compound & symmetry & theory & volume per atom [A^3/atom] \\
\hline
PtCo$_3$Ca$_2$ & #166 & MACE-MPA-0 (machine-learned potential) & 17 \\